Simulation summary

crystal & space group & system & theory & remark & result \\
\hline
Al(001)/P4mm-PbTiO$_3$(001)/Al(001) junction in short circuit & - & thickness 16 cation planes, TiO$_2$ at the lower interface and PbO at the upper, fcc Al at the film's in-plane lattice constant, abrupt interfaces, one domain, P↓ pointing away from the top interface & spin-polarized r²SCAN+rVV10 on geometries relaxed without spin & the same calculation in HSE06 missed its lab check; an electrode reconstructed; sensitive to the k-mesh; carriers spilled into the film in r2SCAN+rVV10, so barriers and fields reflect a pinned band edge, not the interface & φ$_{Bn}$ at the interface where P points from the electrode into the film 0.25 eV; electron Schottky barrier height with polarization pointing toward the interface -0.49 eV; Φ$_p$ (P pointing away from the interface) 1.70 eV; depth of the valence-band maximum below the electrode Fermi level (P toward the interface) 2.44 eV \\
gas-phase reaction Mo(OH)$_3$Cl + H$_2$O → Mo(OH)$_4$ + HCl & - & - & CCSD(T)//ωB97X-D3(BJ) & the same calculation in ωB97M-V missed its lab check on transition metals' reaction enthalpies & Δ$_r$H(298 K) 72.5 kJ mol⁻¹ \\
glassy La$_2$Si$_2$O$_7$ & - & reaction La-O + HBr → La-Br + H-O of one molecule with one La-O bond, at one representative 2.46 Å La–O bond, attacked La coordinated by 6 O, leaving O by 1 Si and 2 La at 120° and 132° to that bond & r²SCAN on r²SCAN+rVV10 geometries & the same calculation in r2SCAN+rVV10 missed its lab check on reaction energies; a learned potential made the glass; other bonds change too; the search is unsure in glasses with a metal; the molecule falls apart with no barrier; includes a lasting rearrangement of the glass & reaction energy ΔE referenced to the isolated molecule and the bare glass, negative if favorable 0.47 eV \\
α-cristobalite SiO$_2$(101) slab bearing 4.9 single silanols (≡Si-OH) per square nanometer of surface & - & band of the Zr-O stretch of OH bonded to Zr (the lower in wavenumber of 2 such; 2 modes per cell) at the reacting site before the step Zr-O-H* + Hf(NMe2)4 → Zr-O-Hf(NMe2)3* + HNMe2 (earlier: ZrCl4 binds at O-H and loses Cl as HCl, then H2O replaces the grafted group's Cl with OH, releasing HCl (three times)), slab model with a cell area of 1.6 nm² & rev-vdW-DF2 & not checked against measurements; less sure, as it couples to atoms that were held & IR intensity per cell with the field normal to the surface 0.6 km/mol \\
HfO$_2$ (polar orthorhombic Pca2₁) doped with Be on 3.12% of the cation sublattice and charge-balanced by vacancies on 1.56% of O sites & - & lattice-matched to the polar phase's (111) plane under +2% biaxial strain, own minimum-energy orientation, cation disorder from a single Hf$_{31}$BeO$_{63}$ SQS & HSE06 on r²SCAN+rVV10 geometries & not checked against measurements & total energy relative to the ferroelectric orthorhombic (Pca2_1) film 0.0 meV per formula unit \\
gaseous W(OH)(SH)Cl4 & - & - & ωB97X-D3(BJ) & - & electric dipole magnitude 2.09 D \\
Rh(CH$_2$CHCH$_2$)(CH$_2$CHCH) on the Al-precovered (11.9 atoms nm⁻²), Al/Rh-terminated RhAl(110) surface & - & periodic surface cell of 1.01 square nanometres & optB88-vdW//rev-vdW-DF2 & the same calculation in rev-vdW-DF2 missed its lab check on clean surfaces & ΔE$_f$ (vs. Rh(s), CH$_4$(g), H$_2$(g)) 4.65 eV; change in adsorption energy relative to the clean surface (positive = weaker binding) -0.39 eV \\
anatase (TiO$_2$) & - & Mg-N pair (Mg$_\text{Ti}$–N$_\text{O}$), charge 0, spin 1/2, about Cs symmetry, nucleus: Ti with 6 O at 1.90 to 1.97 Å, 4.5 Å from the atom with the most spin, mean of 2 alike & PBEsol on HSE06 geometries & - & isotropic part of the ⁴⁷Ti hyperfine tensor -0.76 MHz; A$_{dip}$(⁴⁷Ti) (A∥ = A$_{iso}$ + 2A_dip) -0.13 MHz; ⁴⁷Ti quadrupolar coupling constant 11.9 MHz; atomic spin population (Voronoi partitioning) 0.001 electrons \\
indium gallium oxide (amorphous, 1 In per 1 Ga) & - & O atom (bonded to 2 In and 1 Ga; 3.61 Å from the defect) at an O vacancy (charge +2; the missing O was bonded to 1 In and 2 Ga; nearest metals Ga at 2.2 Å, Ga at 2.3 Å, In at 2.5 Å, Ga at 2.8 Å and Ga at 3.6 Å) & LAK on r²SCAN geometries & such values missed their lab check; a learned potential made the glass & ¹⁷O NMR quadrupolar coupling parameter C_Q 3.68 MHz \\
CH$_3$OH on Mo(321) in the presence of preadsorbed acac (1.8 ligands/nm²) & - & 1.67 nm² cell, acac: acetylacetonate & r²SCAN+rVV10//rev-vdW-DF2 & the same calculation in rev-vdW-DF2 missed its lab check on clean surfaces; the layer has a lower arrangement that the search missed; the clean surface's cell may differ in width & change in adsorption energy relative to the clean surface (positive = weaker binding) -0.04 eV \\
bare CoO(100) & - & reaction Co* + 2 HCl(g) + pyridine(g) → Co vacancy holding 2 H + CoCl2(py)(g) (py = pyridine) at a top Co atom (originally bonded to 5 O), 1.42 nm² cell & HSE06-D3(BJ)//r²SCAN+rVV10 & not checked against measurements; a structure isn't fully relaxed & ΔE$_{rxn}$ per atom removed (overall reaction) -1.10 eV \\
HCN* → CH* + N* on Cl-precovered, Si-terminated NbSi$_2$(10$\bar{1}$2) (3.9 Cl/nm²) & - & periodic surface cell of 1.53 square nanometres & RPBE//rev-vdW-DF2 & not checked against measurements & reaction energy E$_{rxn}$, non-interacting separate adsorbates -0.86 eV \\
ZnO & P6$_3$mc & Zn vacancy at the perfect screw dislocation in the basal plane, Burgers vector 1/3⟨11-20⟩, line along ⟨11-20⟩, core structure: shuffle set, in the middle of a six-membered ring, one defect per 12.9 Å of line & DFT (r2SCAN) & this method missed its lab check in Si & E$_b$ to the dislocation (q = -2, E$_b$ > 0 attractive) 0.94 eV; E$_b$ to the dislocation (q = 0, E$_b$ > 0 attractive) 0.90 eV; E$_b$ to the dislocation (q = -1, E$_b$ > 0 attractive) 0.90 eV \\
breaking of the silicon-silicon bond in Si(SiH$_3$)(OH)$_2$-SiH$_3$ (a molecular model of silicon) by HF under aqueous conditions & - & no further explicit waters, etchant at 1 mol/L, direct path with no adduct & LC-ωPBE-D3(BJ)/SMD//B3LYP-D4 & this method missed its lab check & ΔG of the reactant complex vs. separated reactants (25 °C) 4.2 kJ mol⁻¹; Gibbs energy of the transition state relative to the separated reactants (Si-F forming, Si-Si breaking and H transfer, 25 °C) 157.1 kJ mol⁻¹; ΔG(separated reactants → product complex) at 25 °C -123.8 kJ mol⁻¹ \\
Ti$_2$N & P4$_2$/mnm & Cd diffusion via vacancies, Ti sublattice, paired with V_Ti, rich limits at the elemental references or the onset of spontaneous vacancy formation, other compounds not considered & optB86b-vdW on r²SCAN geometries & the same calculation in r2SCAN missed its lab check; diffusion in real samples may be far faster & Ti-rich activation energy for diffusion via equilibrium vacancies 5.19 eV; N-rich activation energy for diffusion via equilibrium vacancies 3.02 eV \\
bare AlN(10$\bar{1}$0) surface & - & ordered monolayer of the thiol C11H24OS (R-SH → RS* + H*, R = 11-hydroxyundecyl, H* on a surface anion), packing density 4.32 molecules/nm², 2 per supercell & rev-vdW-DF2 & this kind of calculation missed its lab check; such tilts were far too large & tail tilt ⟨θ⟩ from the surface normal 40 degrees \\
an In vacancy near the interface of Al2O3 on In-terminated InP(001) & - & 9.4 Å into the InP from interface 2, the lower cation-terminated (001) face of InP against Al2O3, at a site bonded to 4 P & DFT (r2SCAN) & one site in one model; one charge is only metastable; the defect moves or rebonds away from this site; the same calculation in HSE06 missed its lab check & ε(0/-1) − E$_{VBM}$, InP 1.02 eV \\
polar orthorhombic (Pca21) Hf0.5Zr0.5O2 with Sn on 6.25% of the cation sites & - & (111) film at 0% biaxial strain, one quasi-random Hf15Zr15Sn2O64 cell, uniform polarization reversal with oxygen crossing the cation planes, through Pbcm & r²SCAN+rVV10 & this method missed its lab check; real films switch at far lower fields & intrinsic E$_c$ from the steepest slope of the path (forward) 15.1 MV/cm; homogeneous-switching coercive field from the path's steepest slope, backward 15.6 MV/cm \\
indium zinc oxide (amorphous, 2 In per 1 Zn) & - & O atom (bonded to 3 In; 2.92 Å from the defect) at interstitial H (charge -1; as a hydroxyl; nearest metals Zn at 2.4 Å, In at 2.5 Å, Zn at 2.6 Å, In at 2.8 Å and In at 3.1 Å) & DFT (r2SCAN) & not checked against measurements; a learned potential made the glass; metals trap two of the electrons, and in HSE06 such forms are almost never as stable as charge +1; includes a lasting rearrangement of the glass; without the cell's charged background, about 0.2 eV higher per unit of positive charge; with the core hole its sign may differ & initial-state oxygen 1s core-electron binding energy minus its mean value in the film without defects -0.12 eV; initial-state O 1s core-level binding energy shift relative to the same atom in the defect-free structure 0.18 eV \\
chlorine-terminated silicon (100) in the 2×1 reconstruction (one Cl at each end of every dimer) & - & recoil ejection of SiCl from the surface, SiCl fragment given one common velocity, bound to the surface by 3 Si-Si bonds with its Si 1.94 Å lower than the top atom of the slab, 25° off the outward normal along a random unobstructed azimuth, 1.18 nm² lateral cell, 0 K & RPBE on r²SCAN geometries & the same calculation in r2SCAN missed its lab check on differences between elements' cohesive energies & frozen-fragment dissociation energy for loss of neutral SiCl 5.38 eV \\
monoclinic HfO$_2$ & P2$_1$/c & Ca-S pair (Ca$_\text{Hf}$–S$_\text{O}$), charge -1, spin 1/2, on the O site with 3 Hf at a mean 2.08 Å, about C1 symmetry, nucleus: O with 3 Hf at 2.09 to 2.20 Å and 1 Ca at 2.35 Å, 2.94 Å from the atom with the most spin & hybrid DFT (HSE06) & this charge is never the stable one & isotropic part of the ¹⁷O hyperfine tensor -13.6 MHz; anisotropic part b of the ¹⁷O hyperfine interaction (A∥ = a$_{iso}$ + 2b) -5.47 MHz; quadrupolar coupling constant χ of oxygen-17 0.65 MHz; η$_{EFG}$ 0.31; atomic spin population (Voronoi partitioning) 0.037 electrons; atomic s spin population ρ$_s$ (PAW sphere) 0.002 electrons \\
cubic In$_2$O$_3$ & - & Sn-vacancy pair (Sn$_\text{In}$–V$_\text{In}$), 6-fold O-coordinated In site (mean distance 2.18 Å) and 6-fold O-coordinated In site (mean distance 2.19 Å), total magnetic moment 1 μB for q = -1 and 0 μB for q = -2, metastable configuration for q = -2 & r²SCAN + one-dimensional multiphonon theory with HSE06 coupling & one charge is never the lowest (negative U); the host also self-traps holes; from an extrapolated curve; other routes probably dominate; such values missed their lab check badly, and real capture can be far faster & hole trapping cross-section at room temperature, direct multiphonon mechanism, trap charge -2 before capture 6.9e-15 cm² \\
zinc blende GaAs & F$\bar{4}$3m & B-Ga pair (B$_\text{Ga}$–Ga$_\text{As}$), q = +1, S = 1/2, approximate Cs symmetry & PBEsol on HSE06 geometries & probably depends on the cell's size & integrated spin density summed over all As sites 0.47 electrons; integrated spin density summed over all B sites 0.00 electrons; integrated spin density summed over all Ga sites 0.53 electrons \\
Ir(111), with a quarter layer of O in fcc hollows (2×2) & - & band of the symmetric Pt-C stretch of CH3 bonded to Pt (one mode per cell) at the reacting site after the step Pt(MeCp)Me3 → C9H15Pt* + H* (Pt(MeCp)Me3 dissociates at a C-H bond of the ring's methyl), 1.0 nm² cell & r²SCAN+rVV10 & such values missed their lab check in r2SCAN+rVV10; the product may have lower forms & wave number (harmonic) 575 1/cm; harmonic frequency with H replaced by D 527 1/cm \\
amorphous In-Ga-Zn oxide (In:Ga:Zn = 2:1:3) & - & O atom (bonded to 1 In, 1 Ga and 2 Zn; 3.73 Å from the defect) at interstitial H (charge -1; as a hydroxyl; nearest metals In at 2.3 Å, In at 2.5 Å, Zn at 2.5 Å, Zn at 2.6 Å and Zn at 2.7 Å) & DFT (r2SCAN) & not checked against measurements; a learned potential made the glass; metals trap two of the electrons, and in HSE06 such forms are almost never as stable as charge +1; without the cell's charged background, about 0.2 eV higher per unit of positive charge; with the core hole its sign may differ & initial-state oxygen 1s core-electron binding energy minus its mean value in the film without defects 0.40 eV; initial-state O 1s core-level binding energy shift relative to the same atom in the defect-free structure -0.05 eV \\
the reaction O3* → O2* + O* on Ru(10-15) precovered with 2.2 tmm per nm² & - & 1.35 nm² cell, tmm: trimethylenemethane & RPBE//rev-vdW-DF2 & the layer rearranges into a lower form than its reference; an adsorbed state may be short-lived; it may split as it lands; the layer has a lower arrangement that the search missed; the layer rearranges into a higher form than its reference, and a lower one may exist; the search may have missed a lower arrangement of the layer; the barrier may be far too high, as the top wasn't joined to the reactant; no saddle, as the path falls straight to the products; further bonds break past the saddle & ΔE from the separately adsorbed products to the top of the proposed path 4.13 eV \\
4H-SiC & P63mc & Mg on Si's site, 4H polytype, charge -1, nearly C3v symmetry & HSE06 at r²SCAN's lattice & - & average Mg–C bond length (3 bonds of the defect Mg, 96-site supercell, single k-point) 2.069 Å \\
antiparallel bilayer of GaSe-type AlS on HfS2 with its upper layer shifted 1/6 of the cell's long diagonal from AbC CbbC stacking & - & stacking letters from the bottom up, uppercase anions and lowercase cations, common strained lattice, AbC AccA at a shift of 1/3 & r²SCAN+rVV10 & not checked against measurements & energy relative to AbC AccA stacking 39.66 meV per unit cell; interlayer distance between facing atomic planes 3.467 Å; potential step (top vacuum minus bottom vacuum) 98.2 mV \\
gas-phase abstraction reaction of NbF$_5$ with GeH$_3$ to give NbF$_4$ and GeH$_3$F & - & - & CCSD(T)//ωB97X-D3(BJ) & the same calculation in ωB97M-V missed its lab check on transition metals' reaction enthalpies & Δ$_r$H(298 K) -14.8 kJ mol⁻¹ \\
gaseous Se(NEtMe)2 & - & name: bis(ethylmethylamido)selenium & binary-encounter-Bethe (BEB) theory on Hartree-Fock orbitals with an ωB97M-V threshold & this method missed its lab check & maximum total electron-impact ionization cross section 24.5 Å² \\
amorphous In-Zn oxide (In:Zn = 1:5) & - & O atom (bonded to 4 Zn; 2.59 Å from the defect) at an O vacancy holding two H (charge 0; as two H on metals; the missing O was bonded to 2 In and 2 Zn; nearest metals Zn at 2.1 Å, Zn at 2.1 Å, In at 2.2 Å, In at 2.8 Å and Zn at 3.2 Å) & DFT (r2SCAN) & such values missed their lab check; a learned potential made the glass & ¹⁷O NMR quadrupolar coupling parameter C_Q -2.00 MHz; quadrupolar asymmetry 0.53 \\
H_i point defect near the interface of a-Al$_2$O$_3$ on a-SiO$_2$ & - & 2.6 Å inside a-Al$_2$O$_3$ from interface 1, coordinated by 1 O (q = +1) or 2 Al (q = -1) & DFT (r2SCAN) & one site in one model; a metastable level in HSE06; includes a wider rearrangement of the stack; the H stays a proton, with its electrons on the stack's own atoms; the same calculation in HSE06 missed its lab check & (+1/0) charge transition level above the VBM of amorphous Al$_2$O$_3$ 4.08 eV \\